{"formula": "SnAlZn2Ba", "sg": "I4mm", "xc": "r²SCAN", "C_abs/V of a small sphere in water (400–700 nm) [μm²/μm³]": 12, "C_abs/V of a small sphere in water (700–1350 nm) [μm²/μm³]": 7.0}
{"formula": "In2Mg2LaSr2", "sg": "R-3m", "xc": "r²SCAN", "C_abs/V of a small sphere in water (400–700 nm) [μm²/μm³]": 27, "C_abs/V of a small sphere in water (700–1350 nm) [μm²/μm³]": 6.4}
{"formula": "Ag4InGa3", "sg": "Imm2", "xc": "r²SCAN", "C_abs/V of a small sphere in water (400–700 nm) [μm²/μm³]": 9.5, "C_abs/V of a small sphere in water (700–1350 nm) [μm²/μm³]": 2.3}
{"formula": "AuY5Se4", "sg": "I4/m", "xc": "r²SCAN", "C_abs/V of a small sphere in water (400–700 nm) [μm²/μm³]": 29, "C_abs/V of a small sphere in water (700–1350 nm) [μm²/μm³]": 8.6}
{"formula": "Sc2IrAl8", "sg": "P4/mmm", "xc": "r²SCAN", "C_abs/V of a small sphere in water (400–700 nm) [μm²/μm³]": 12, "C_abs/V of a small sphere in water (700–1350 nm) [μm²/μm³]": 4.9}
{"formula": "Zn3AuMg4", "sg": "R-3m", "xc": "r²SCAN", "C_abs/V of a small sphere in water (400–700 nm) [μm²/μm³]": 8.8, "C_abs/V of a small sphere in water (700–1350 nm) [μm²/μm³]": 1.2}
{"formula": "FeMnCrSi", "sg": "F-43m", "xc": "r²SCAN", "C_abs/V of a small sphere in water (400–700 nm) [μm²/μm³]": 6.1, "C_abs/V of a small sphere in water (700–1350 nm) [μm²/μm³]": 2.6}
{"formula": "Cu3Ti", "sg": "Pmmn", "xc": "r²SCAN", "C_abs/V of a small sphere in water (400–700 nm) [μm²/μm³]": 15, "C_abs/V of a small sphere in water (700–1350 nm) [μm²/μm³]": 5.3}
{"formula": "ZnNi2FeN", "sg": "P4/mmm", "xc": "r²SCAN", "C_abs/V of a small sphere in water (400–700 nm) [μm²/μm³]": 16, "C_abs/V of a small sphere in water (700–1350 nm) [μm²/μm³]": 6.6}
{"formula": "Fe2LaSi", "sg": "R-3m", "xc": "r²SCAN", "C_abs/V of a small sphere in water (400–700 nm) [μm²/μm³]": 18, "C_abs/V of a small sphere in water (700–1350 nm) [μm²/μm³]": 5.0}
{"formula": "In2PtRh", "sg": "P4/mmm", "xc": "r²SCAN", "C_abs/V of a small sphere in water (400–700 nm) [μm²/μm³]": 17, "C_abs/V of a small sphere in water (700–1350 nm) [μm²/μm³]": 8.4}
{"formula": "GaNi2La2", "sg": "Cmmm", "xc": "r²SCAN", "C_abs/V of a small sphere in water (400–700 nm) [μm²/μm³]": 16, "C_abs/V of a small sphere in water (700–1350 nm) [μm²/μm³]": 5.0}